Calculated properties

When Ba on C's site in C (space group Fd-3m) (neutral, 1e20 defects/cm³) is calculated with PBEsol (partly with r2SCAN force constants) + T-matrix and Boltzmann transport (remark: the same calculation in r2SCAN missed its lab check; from a small supercell, whose images affect the defect strongly), the average mass-only phonon-defect scattering rate at 4 THz is 11 ns⁻¹, the average mass-only phonon-defect scattering rate at 6 THz is 340 ns⁻¹, the average mass-only phonon-defect scattering rate at 8 THz is 530 ns⁻¹, the average mass-only phonon-defect scattering rate at 12 THz is 86 ns⁻¹, the average mass-only phonon-defect scattering rate at 16 THz is 57 ns⁻¹ and the average mass-only phonon-defect scattering rate at 24 THz is 80 ns⁻¹. When the band of the symmetric N-H stretch of weakly hydrogen-bonded NH2 bonded to Si (4 modes per cell) at the reacting site before the step N-MoF5* + N2H4 → N-MoF4(NHNH2)* + HF (earlier: MoF6 binds at N-H and loses F as HF; one surface proton had also moved) on (0001)-oriented β-Si3N4 with 6.0 NH2 and 6.0 NH surface species per nm² (supercell cross-section 1.5 nm²) is calculated with PBEsol, the mean bond length ⟨r⟩ of the stretching bonds is 1.023 Å. When an ordered monolayer of the alcohol C18H38O (R-OH → RO* + ½ H2, R = octadecyl) on clean W(110) is calculated with rev-vdW-DF2 (remark: not checked against measurements; a small difference, which magnifies errors), the incremental reaction energy per added molecule (3.54 → 4.04 nm⁻², negative if exothermic) is -2.5 eV and the incremental reaction energy per added molecule (4.04 → 4.72 nm⁻², negative if exothermic) is -2.7 eV. When gaseous VF4 (name: vanadium tetrafluoride) is calculated with ωB97M-V without VV10//ωB97X-D3(BJ) (remark: a structure keeps a stray imaginary mode), the dipole moment μ is 0.00 D. When an In atom (bonded to 3 C, and to N of the surface) of intact adsorbed InMe3 on TiN(100) (clean surface) (areal coverage of 0.86 per square nanometer) is calculated with r2SCAN+rVV10, the smallest bond length d(In–C) is 2.19 Å, the longest In-C bond distance is 2.22 Å, the r(In_ads–N_surf) is 2.33 Å and the height above the topmost non-hydrogen atom of the adsorbate-free surface is 2.4 Å. When an O atom (bonded to 1 In and 2 Ga; 3.22 Å from the defect) at an O vacancy holding one H (charge -1; as H on metal; the missing O was bonded to 2 In and 1 Ga; nearest metals In at 1.8 Å, In at 2.1 Å, Ga at 2.1 Å, In at 3.7 Å and Ga at 3.7 Å) in amorphous In-Ga oxide (In:Ga = 1:1) is calculated with LAK on r2SCAN geometries (remark: such values missed their lab check; a learned potential made the glass; metals trap two of the electrons, and in HSE06 such forms are almost never as stable as charge +1), the C_Q(¹⁷O) is 4.66 MHz. When the reaction Me-amd* → CH3NC(CH3)NCH2* + H* on Ir(111) (Me-amd: N,N'-dimethylacetamidinate) is calculated with rev-vdW-DF2 (remark: not checked against measurements), the ΔE_rxn (species adsorbed separately) is -0.35 eV. We ran ωB97M-V//ωB97X-D3(BJ) on the gas-phase dissociative ionization e⁻ + Ti(NMe2) → Ti⁺ + NMe2 + 2 e⁻ (remark: not checked against measurements; unsure, as CCSD(T) disagrees; a ground state's spin is unsure) and found that its thermochemical threshold at 0 K is 9.28 eV. When oxygen vacancy (V_O) in amorphous indium gallium zinc oxide with In:Ga:Zn = 1:3:2 (mean over samples, Fermi level at the conduction band minimum, against ½O2) is calculated with DD-PBE0 (remark: a learned potential made the glass; not checked against measurements), the E_f + E_m (lowest formation energy, long-range migration barrier), q = +2 is 5.45 eV. When a Zn atom (neighbours O at 1.96, 2.04, 2.07, 2.07 and 2.39 Å; nearest metal In at 2.97 Å; 2.18 Å from the defect) at interstitial H (charge +1; as a hydroxyl; nearest metals Zn at 2.2 Å, In at 2.5 Å, In at 2.6 Å, In at 2.7 Å and In at 2.9 Å) in amorphous 10:1:1 indium-gallium-zinc oxide is calculated with HSE06 on r2SCAN geometries (remark: such values missed their lab check; a learned potential made the glass), the C_Q(⁶⁷Zn) is -16.3 MHz and the η_Q is 0.22. When F⁻-mediated splitting of Si(OSiH3)(OH)2-OH (SiO2 model cluster) at its Si–O bond under aqueous conditions (explicit solvation by 3 further H2O, 1 mol dm⁻³ etchant, associative mechanism as an alternative to the lowest route found) is calculated with PBE0-D3(BJ)/SMD//B3LYP-D4 (remark: this method missed its lab check), the ΔG‡ at 25 °C (maximum rise in G from the reactants or any prior minimum) is 85.6 kJ/mol. We ran transition-state theory on rev-vdW-DF2 on r2SCAN+rVV10 geometries on one CH4 molecule in organosilicate glass (SiCOH) with two methyl groups to three Si (modelled as Si27C18O45H54) (remark: not checked against measurements; the glass is a bond-switching model; uncertain by an order of magnitude or more; a real film may be far more permeable; in some cells the gas only turns or shifts at the saddle, or one of the path's saddles is unconfirmed, so the barrier may be too low, or a lower path may be missing, or the top is approximate, as no saddle converged, or what the saddle joins is unconfirmed, or the barrier is only a lower bound for its path) and found that its base-10 logarithm of the dilute-gas permeability P in mol/(m s Pa) at 25 °C, median across 5 cells is -19.4, its base-10 logarithm of the dilute-gas permeability P in mol/(m s Pa) at 200 °C, median across 5 cells is -17.4 and its base-10 logarithm of the dilute-gas permeability P in mol/(m s Pa) at 400 °C, median across 5 cells is -16.4. We ran r2SCAN with half a core hole on an O atom (neighbours Ga at 1.92 Å (which has 4 O), Zn at 1.99 Å (4 O), Zn at 2.01 Å (4 O), Zn at 2.07 Å (4 O); 2.55 Å from the defect) at an O vacancy (charge +2; the missing O was bonded to 4 Zn; nearest metals Zn at 2.2 Å, Zn at 2.3 Å, Zn at 2.5 Å, Zn at 2.6 Å and Zn at 2.7 Å) in amorphous 1:3:6 indium-gallium-zinc oxide (remark: such values missed their lab check; a learned potential made the glass) and found that its ΔE_onset (O K-edge XAS, relative to the same atom without the defect) is -0.59 eV and its ΔE_centroid (O K-edge XAS, relative to the same atom without the defect) is 0.03 eV. When the reaction [C2H3O2]* + HfCp2Cl2 → Cl* + [C2H3O2]Hf(C5H5)2Cl (HfCp2Cl2 = dichlorobis(cyclopentadienyl)hafnium) at a full inhibitor layer of acetic acid (bound by AcOH + OH* → C2H3O2* + H2O; 3.4 per nm²) on amorphous SiO2 with 4.1 OH per nm² (1.45 nm² cell) is calculated with HSE06-D3(BJ)//r2SCAN+rVV10 (remark: not checked against measurements; a spectator ligand has slipped on or left its metal; one patch of a glass that a learned potential made; the slab has a lower form), the reaction energy before product desorption, relative to the separated reactants is 0.18 eV. When BF3 on the 0.25 ML hcp-O (2×2) precovered Ru(0001) surface (0.99 intact molecules per nm²) is calculated with r2SCAN+rVV10, the shortest F_ads–Ru_surf bond distance is 2.27 Å, the shortest B_ads–O_surf bond distance is 1.54 Å and the largest B-F bond length change, adsorbed minus free molecule is 0.170 Å. When HfO2 (monoclinic, P21/c) (on a (111) polar-phase template at +3% epitaxial strain, each phase in its own minimum-energy orientation) is calculated with PBEsol (remark: not checked against measurements), the shortest pseudocubic lattice parameter is 4.951 Å, the intermediate pseudocubic lattice parameter is 5.122 Å and the largest pseudocubic lattice parameter is 5.323 Å.